When FeHF3(HF2) [No. 9] is calculated with r2SCAN+U, the largest atomic moment is 4.09 μB, the magnetisation is 0.00 T and the lead of parallel spins over the best other order is -56 meV per magnetic atom.
When CaPt4Ga2 [No. 140] (spin polarization neglected) is calculated with r2SCAN, the formation energy is -0.73 eV per atom.
When MnO2 [No. 61] is calculated with r2SCAN+U, Reuss's bound at 300 K, the Reuss bulk modulus at 300 K by r2SCAN+U is 201 GPa. Experiment gives MnO2 (pyrolusite, P42/mnm) a bulk modulus of 260 GPa (isothermal).
When rock-salt AgBr is calculated with mBJ, the theoretical excess of the least direct gap over the band gap in mBJ is 1.9 eV.
We ran r2SCAN with spin-orbit coupling in second variation on Fe2NiPt [No. 123] and found that its orbital moment of the most magnetic atom in r2SCAN is 0.056 μB.
We ran r2SCAN on Mg2CuGa3 [P63/mmc] and found that its net magnetic moment is 0.00 μB per atom.
When Zr3Ni3SnGe2 [No. 119] (spin polarization neglected) is calculated with r2SCAN, the volume is 17.5 Å³ per atom.
We ran r2SCAN on BaLaPt7 [No. 166] and found that its density is 15.49 g/cm³, its energy above competing phases is 25 meV/atom, its cohesive energy is 5.90 eV/atom and its states at Fermi level is 0.51 per eV per atom.
We ran HSE06 on TiAs2SeS4 [No. 5] and found that its theoretical band gap is 0.71 eV.
We ran HSE06 on CsRbO [No. 216] and found that its formation energy is -0.83 eV per atom.
We ran r2SCAN+rVV10 on TlAg2AsS4 [No. 121] and found that its theoretical band gap is 1.01 eV.
We ran diffusion Monte Carlo on cohesion (with LDA's fixed nodes) on CsNa2BSe3 [No. 59] and found that its cohesive energy by diffusion Monte Carlo is 3.43 eV per atom.
When CsGeBr2Cl [Cm] (start: r²SCAN) is calculated with GW (G0W0 from r2SCAN), the theoretical band gap is 2.47 eV.
We ran r2SCAN+U on LiSr2NiO4 [I4/mmm] and found that its formation energy is -2.23 eV per atom.
We ran r2SCAN on Rb2FeCrS4 [No. 70] and found that its formation energy is -1.13 eV per atom.
We ran r2SCANh on Sr2TaO3N [No. 63] and found that its formation energy is -2.80 eV per atom.
When SiAs2O6F2 [No. 147] is calculated with r2SCAN+rVV10, the net magnetic moment is 0.00 μB per atom.
We ran PBE on CaAu2 [Imma] and found that its bulk modulus is 67 GPa.
We ran r2SCAN on NbVGeC [No. 164] and found that its net magnetic moment is 0.00 μB per atom.
We ran r2SCAN on InOCl [No. 59] and found that its volume is 20.3 Å³ per atom.
When Cr5B3 [No. 140] is calculated with r2SCAN, the formation energy is -0.28 eV per atom. As measured, it has a formation enthalpy of -248.9 kJ/mol (tetragonal, 298 K).
We ran HSE06 on HgPtF6 [No. 12] and found that its theoretical band gap is 3.54 eV.
We ran TASK on LuHfF7 [No. 4] and found that its theoretical excess of the least direct gap over the band gap in TASK is 0.00 eV.
We ran r2SCAN+U on VReBr2Cl4 [C2/m] and found that its formation energy is -1.02 eV per atom.
We ran HSE06 on NaPO3 [No. 155] and found that its theoretical band gap is 6.59 eV.
When RbPdH [Cmcm] is calculated with r2SCAN, the formation energy is -0.26 eV per atom.
We ran r2SCAN+U on CaFeF6 [No. 132] and found that its net magnetic moment is 0.00 μB per atom.
We ran r2SCAN+U on CaFe2O4 [P21/m] and found that its largest atomic moment is 4.00 μB, its magnetisation is 0.00 T and its lead of parallel spins over the best other order is -1 meV per magnetic atom. When CaFe2O4 (Pnma) is measured, the ordered moment is 4 μB (for Fe, 4.2 K).
When BeAl2O4 [No. 227] is calculated with PBE0, the theoretical band gap is 9.45 eV. Experiment gives BeAl2O4 (chrysoberyl, Pnma) a band gap of 9.0 eV (single crystal).
When K2FeIO6 [R3] is calculated with r2SCAN, the net magnetic moment is 0.00 μB per atom.
We ran HSEsol on wurtzite MgTe [P63mc] and found that its theoretical least direct gap is 3.28 eV, its theoretical band gap with spin-orbit coupling is 3.00 eV, its density is 3.81 g/cm³ and its energy above competing phases is -475 meV/atom. Measurements on it find a band gap of 3.49 eV (β, wurtzite, direct) and a density of 3.85 g/cm³ (wurtzite).
We ran r2SCAN+rVV10 on TaSCl3 [No. 2] and found that its density is 4.19 g/cm³, its energy above competing phases is 6 meV/atom and its cohesive energy is 4.55 eV/atom.